{"formula": "tetragonal Ir2InGa", "sg": "P4/mmm", "xc": "HSE06", "remark": "without LO-TO splitting", "highest phonon wavenumber at q = 0 (without LO–TO splitting) [cm⁻¹]": 235}